Computed values

Sc2NbPt6Ni3 in C2/m | DFT (r2SCAN) | Sc–neighbour distance averaged over the 12 closest atoms: 2.754 Å | Nb–neighbour distance averaged over the 12 closest atoms: 2.729 Å